crystal; space group; case; method; remark; result
ZrTiO4; P2/c; +2% biaxial strain in the (010) plane; DFT-r2SCAN; -; "energy difference ΔE with respect to the unstrained lattice 6.222 meV atom⁻¹; average of the two in-plane principal stresses (tension taken as positive) 3.862 GPa"
Ag2Cu2OS; Cmm2; uniaxial [100] strain of -1%; SevenNet-l3i5 (machine-learned potential); doubtful: it relaxed to a cell whose proportions differ from the given one's by over 8%; "energy difference ΔE with respect to the unstrained lattice 0.120 meV atom⁻¹; uniaxial stress (tension positive) -0.193 GPa"
antimony sulfide; C2/m; -1.5% isotropic strain within the (001) plane; PBE+D3(BJ); -; "energy difference ΔE with respect to the unstrained lattice 2.500 meV atom⁻¹; average of the two in-plane principal stresses (tension taken as positive) -1.130 GPa"
ordered Hf0.25Zr0.75C; Pm-3m; +2.4% isotropic strain within the (110) plane; PET-OMat-S (machine-learned potential); -; "energy difference ΔE with respect to the unstrained lattice 21.48 meV atom⁻¹; average of the two in-plane principal stresses (tension taken as positive) 10.64 GPa"
STO; R3m; +2.25% isotropic strain within the (11-20) plane; rigid-ion Morse (force field); doubtful; "energy difference ΔE with respect to the unstrained lattice 12.83 meV atom⁻¹; average of the two in-plane principal stresses (tension taken as positive) 7.304 GPa"
PdSeS; P21/c; under uniaxial strain of +2% in the [001] direction, other dimensions fixed; rev-vdW-DF2; doubtful; energy difference ΔE with respect to the unstrained lattice 3.479 meV atom⁻¹
SrPbTi2O6; I-42m; +1% isotropic strain within the (001) plane; PET-OMAD-S (machine-learned potential); -; "energy difference ΔE with respect to the unstrained lattice 1.910 meV atom⁻¹; average of the two in-plane principal stresses (tension taken as positive) 2.728 GPa"
ordered Hg0.5Zn0.5S0.5Se0.5; R3m; -1.5% isotropic strain within the (0001) plane; DFT (LDA); -; "energy difference ΔE with respect to the unstrained lattice 3.761 meV atom⁻¹; average of the two in-plane principal stresses (tension taken as positive) -1.741 GPa"
ordered ZnSe0.25Te0.75; R3m; uniaxial [0001] strain of -0.75%; Stillinger-Weber (force field); -; "energy difference ΔE with respect to the unstrained lattice 0.381 meV atom⁻¹; uniaxial stress (tension positive) -0.583 GPa"
rhombohedral KNbO3; R3m; +1.6% biaxial strain in the (0001) plane; DFT (LDA); -; "energy difference ΔE with respect to the unstrained lattice 6.543 meV atom⁻¹; average of the two in-plane principal stresses (tension taken as positive) 5.072 GPa"
Co2NiSi6; P-3m1; -2.4% isotropic strain within the (0001) plane; SevenNet-0 (machine-learned potential); -; "energy difference ΔE with respect to the unstrained lattice 5.786 meV atom⁻¹; average of the two in-plane principal stresses (tension taken as positive) -2.928 GPa"
Fe2PtPd3Ni2; Amm2; under uniaxial strain of +3.6% in the [010] direction, other dimensions fixed; PET-OMat-S (machine-learned potential); -; "energy difference ΔE with respect to the unstrained lattice 12.40 meV atom⁻¹; uniaxial stress (tension positive) 8.029 GPa"